Computed values

Compound	System	Theory	Remark	Harmonic wavenumber [cm-1]
H/Si(001)-(2×1) (fully covered apart from the reacting sites)	band of the umbrella of SiH3 bonded to Si (mixed with the umbrella of SiH3 bonded to Ge; one mode per cell) at the reacting site after the step Si2H6(g) → SiH3* + SiH3* (at the two atoms of one dimer (bare Si and bare Ge)), 2.4 nm² supercell	PBEsol	the product may have lower forms	814
low quartz (SiO$_{2}$)	carbon-zirconium pair (CSi–ZrSi), charge 0, C1 symmetry, local vibrational mode: the 3rd highest of 5, in a phonon gap	PBEsol at r2SCAN's lattice	its lab check passed, but had no case like this; the structure may be metastable in r2SCAN	964